[HSE06] CuInSe2 (copper indium diselenide) (Ima2), Ima2 atomic arrangement (remark: doubtful: it includes the strain energy of another functional's geometry): energy per atom referenced to the P-4m2 atomic arrangement = 32.31 meV per atom
[r²SCAN] Ga4NPAs2 (C2): energy per atom referenced to the P-4m2 atomic arrangement = -3.666 meV per atom